Compound; Symmetry; System; Theory; Remark; Result
amorphous InGaZnO_x (In/Ga/Zn molar ratio 1/2/1); -; "O atom (bonded to 2 Ga and 1 Zn; 3.36 Å from the defect) at interstitial H (charge +1; as a hydroxyl; nearest metals Ga at 2.3 Å, Ga at 2.6 Å, In at 2.7 Å, Ga at 2.8 Å and In at 3.0 Å)"; HSE06 on r²SCAN geometries; "such values missed their lab check; a learned potential made the glass"; C_Q (e²qQ/h) of ¹⁷O 4.29 MHz
gaseous VCp(OH); -; name: (cyclopentadienyl)(hydroxo)vanadium; binary-encounter-Bethe (BEB) theory on Hartree-Fock orbitals with an ωB97M-V threshold; not checked against measurements; "8 eV total electron ionisation (EI) cross-section 0.0574 Å²; 10 eV total electron ionisation (EI) cross-section 0.439 Å²; 12 eV total electron ionisation (EI) cross-section 1.26 Å²; 15 eV total electron ionisation (EI) cross-section 2.78 Å²; 20 eV total electron ionisation (EI) cross-section 5.97 Å²; 30 eV total electron ionisation (EI) cross-section 10.8 Å²"
m-HfO2; -; sulfur–tin defect pair (S_O–Sn_Hf), q = 0, 3-fold coordinated O site, host O–Hf bond lengths 2.04–2.14 Å; DFT-r2SCAN; -; "atoms-in-molecules (AIM) charge of one oxygen atom 3.1 Å from the defect's center -1.34 e; atoms-in-molecules (AIM) charge of one hafnium atom 3.2 Å from the defect's center 2.66 e; atoms-in-molecules (AIM) charge of one hafnium atom 3.3 Å from the defect's center 2.56 e; atoms-in-molecules (AIM) charge of one oxygen atom 3.3 Å from the defect's center -1.35 e; atoms-in-molecules (AIM) charge of one oxygen atom 3.4 Å from the defect's center -1.35 e; atoms-in-molecules (AIM) charge of one oxygen atom 3.6 Å from the defect's center -1.35 e"
(Gd, F) co-doped rutile TiO2 with 1 Gd replacing Ti and 1 F replacing O in 16 formula units; -; lowest in energy of the arrangements tried, relaxed to σij = 0, Cm space group; r²SCAN+rVV10; "not checked against measurements; the rutile cell can't hold a distortion that may lower it"; "average bond length at the Ti sites 1.948 Å; minimum bond length around Ti 1.788 Å; Ti-site ECoN 5.7; maximum displacement of titanium atoms from their ideal sites 0.24 Å; average bond length at the Gd sites 2.210 Å; minimum bond length around Gd 2.163 Å"
VSi2 (vanadium silicide); P6222; sulfur at an interstitial site, p(S2) = 1 bar, compound formation neglected; DFT-r2SCAN; not checked against measurements; "log10 of the sulfur solubility (atoms per host atom) at 100 °C -70.3; log10 of the sulfur solubility (atoms per host atom) at 400 °C -41.4; log10 of the sulfur solubility (atoms per host atom) at 800 °C -28.0"
gas-phase dissociation WOCl4(thf)⁺ → WOCl4 + THF⁺; -; thf: tetrahydrofuran; ωB97M-V//ωB97X-D3(BJ); not checked against measurements; reaction energy for dissociation at 0 K 0.59 eV
Si; -; germanium–selenium defect pair (Ge_Si–Se_Si), charge +1, spin 1/2, about C3v symmetry, nucleus: Si with 4 Si at 2.36 Å, 8.13 Å from the atom with the most spin, mean of 6 alike; DFT-HSE06; "probably depends on the cell's size; the isotropic part lacks core polarization"; "Fermi-contact hyperfine coupling a for silicon-29 -12.4 MHz; b(²⁹Si) (A∥ = a + 2b) -0.34 MHz"
Ni growth on Ni(111) by thermal ALD with alternating pulses of Ni(acac)2 and HCOOH; -; doses: 10 Pa for 2 s then 100 Pa for 10 s, with 5 s purges, acac: acetylacetonate; a mean-field microkinetic model on RPBE//rev-vdW-DF2 (worse than guessing on published processes); "this model missed its lab check; the model has no sink for the precursor's carbon, so any that stays limits growth; no growth of Ni; that may be false, as this functional puts deposition too far uphill"; "net areal density of Ni atoms added per cycle at 100 °C 0.00 atoms/nm²; net areal density of Ni atoms added per cycle at 200 °C 0.00 atoms/nm²; net areal density of Ni atoms added per cycle at 300 °C 0.00 atoms/nm²; net areal density of Ni atoms added per cycle at 400 °C 0.00 atoms/nm²"
SiO2/Al0.25Ga0.75N (polar faces); -; "Al atom (bonded to 1 O at 1.81 Å and 3 N at 1.90 to 1.93 Å; bonded to the added O; 1.3 Å into the Al0.25Ga0.75N from the interface at the N face (000-1) of Al0.25Ga0.75N) at an N dangling bond (backed by two Al and one Ga) with O in place of the N (charge 0; 1.0 Å into the Al0.25Ga0.75N from the interface at the N face (000-1) of Al0.25Ga0.75N) in a stack"; r²SCAN ΔSCF on HSE06 geometries; "atoms' shifts narrowly missed their lab check; one small model of the interface; the frozen core made Al's shifts 12% off in test molecules"; Al 2p XPS peak shift towards higher binding energy from the mean peak position inside defect-free Al0.25Ga0.75N 0.77 eV
α-quartz GeO2; P3121; titanium substituting for germanium, charge +1, spin 1/2, about C1 symmetry, nucleus: Ge with 4 O at 1.71 to 1.85 Å, 1.85 Å from the atom with the most spin; r²SCAN on HSE06 geometries; "a lower, rearranged state exists; the isotropic part lacks core polarization"; "a_iso(⁷³Ge) 11.3 MHz; ⁷³Ge dipolar hyperfine constant T (A∥ = a_iso + 2T) 0.38 MHz"
a bilayer of H-WSeTe (Te-W-Se from the bottom) on H-WSeTe (Se-W-Te from the bottom) in AbA CbC stacking; -; sites lettered from the bottom, anions in capitals; HSE06 on r²SCAN+rVV10 geometries; not checked against measurements; "E_VBM(K) − E_vac (top side) -5.666 eV; fraction of the VBM probability density in layer 1 from the bottom 50 %; fraction of the VBM probability density in layer 2 from the bottom 50 %; conduction band edge at a fraction 0.58 of the path from Γ to K with respect to the vacuum level above the slab -3.877 eV; share of the CBM partial charge density in layer 1 from the bottom 50 %; share of the CBM partial charge density in layer 2 from the bottom 50 %"
Ag; Fm-3m; Ag on an interstitial site at the 90° (edge) 1/2⟨110⟩ dislocation, b = 1/2⟨110⟩, line direction ⟨112⟩, slip plane (111), defect spacing of 9.9 Å along the line; r²SCAN on PBEsol geometries; "this method missed its lab check; may not be converged with the cell's size"; segregation energy to the dislocation, sign chosen so that positive means attraction 1.69 eV